PtS2 monolayer on a polar CuBiP2S6 monolayer, √3×√3 on 1×1 cells, rotated by 30°, the polar layer strained to fit, as the polar layer's dipole switches from away from PtS2 to toward it / r2SCAN+rVV10 (remark: not checked against measurements) / energy change per unit area -1.41 meV/Å^2 / Δ[φ(vacuum above) − φ(vacuum below)] 0.596 V / change in the atom-averaged electrostatic potential difference V(PtS2) − V(polar layer) 0.331 V
GaSe monolayer on a polar CuBiP2Se6 monolayer, √3×√3 on 1×1 cells, rotated by 30°, the polar layer strained to fit, as the polar layer's dipole switches from away from GaSe to toward it / r2SCAN+rVV10 (remark: not checked against measurements) / energy change per unit area -0.40 meV/Å^2 / Δ[φ(vacuum above) − φ(vacuum below)] 0.565 V / change in the atom-averaged electrostatic potential difference V(GaSe) − V(polar layer) 0.270 V
heterobilayer of MoS2 stacked on polar α-In2Se3, √7×√7 on 2×2 cells, rotated by 19°, the polar layer strained to fit, as the polar layer's dipole switches from away from MoS2 to toward it / optB86b-vdW (remark: not checked against measurements; sensitive to the choice of valence shells) / energy change per unit area 1.15 meV/Å^2